When AuPAs (P213) is calculated with PET-OMAD-S (machine-learned potential), the bulk elastic modulus is 111 GPa. When TiSn$_{2}$O$_{6}$ (#163) is calculated with MACE-MPA-0 (machine-learned potential), the cell volume per atom is 11.7 Å^3/atom. We ran PET-OMAD-S (machine-learned potential) on Mg$_{2}$PN$_{3}$ (#36) (+1.2% axial strain in the [010] direction) and found that its elastic strain energy is 0.918 meV atom⁻¹ and its uniaxial tensile stress (negative in compression) is 2.297 GPa. We ran r2SCAN on HfCr$_{2}$N (#65) and found that its electronic density of states near the Fermi level (within about 0.2 eV) is 0.817 states/eV per atom and its mean carrier speed at the Fermi energy is 2.366 10⁵ m/s.